First-principles data

hybrid DFT (HSE06) predicts that a neutral carbon interstitial defect in Ag5Al7 in Pm (24-atom cell, Al-rich) (remark: doubtful: it includes the strain energy of another functional's geometry) has an energy of formation of 1.44 eV.
EAM (force field) predicts that Co3FeNi12 in Amm2 has a shear modulus (VRH average) of 77.82 GPa, a VRH Young's modulus of 203.4 GPa, a maximum phonon frequency at Γ (simulation cell) of 318.7 1/cm, a CoNi3–FeNi3 mixing energy (I4/mmm endmembers as reference) of -1.746 meV/atom, a VRH Poisson's ratio of 0.307 and a longitudinal wave velocity of the polycrystalline aggregate of 5.618 km s⁻¹.
TM gives an aluminum substitutional on germanium in CoGeNi3Si3 in R3 (1 in 4) (remark: doubtful: it includes the strain energy of another functional's geometry) a ΔE_sub of -1.23 eV.
DFT (r2SCAN) gives a tungsten substitutional on scandium in HfNScZr2 in P2/m (1 in 6) a lattice parameter a of 4.415 Å, a b-axis lattice constant of 4.548 Å, a lattice constant c of 4.602 Å, an average bond length at the dopant site (12 nearest neighbors) of 3.145 Å and a change in cell volume per atom of -1.869 %.
r2SCAN+SOC gives the (110) surface of Ta5W3 in P4/mmm (11.4 Å film) a work function of 4.86 eV.
DFT (r2SCAN) gives a lead substitutional on gallium (site 1 of 2) in Ga2MnS2Se2 in C2 (1 in 10) a lattice parameter a of 7.908 Å, a b-axis lattice constant of 10.61 Å, a lattice constant c of 5.594 Å, an average bond length at the dopant site (4 nearest neighbors) of 2.729 Å and a change in cell volume per atom of 2.930 %.
DFT (r2SCAN) gives a (010) slab of dihafnium nitride (Hf2N) in Pnnm (10.9 Å film) a calculated band gap of 0.00 eV.
hybrid DFT (HSE06) predicts that HgSSe2Zn2 in P3m1 has a calculated width of the largest electronic gap close to E_F of 1.011 eV and a calculated ε(lowest unoccupied) − ε(highest occupied) of 1.011 eV.
TM gives AgCu2Pd3 in P-3m1 a density of electronic states g(E) within roughly 0.2 eV on either side of the Fermi level of 0.486 states/eV per atom.
hybrid DFT (HSE06) predicts that Bi2Ca2Cd in Cmc2_1 has a calculated band gap of 0.33 eV.
hybrid DFT (HSE06) gives CaAg2Ga2 in P4/nmm a calculated band gap of 0.00 eV.
DFT-PBEsol gives Ba2LaAg6 in P6/mmm an average volume per atom of 26.4 Å3/atom.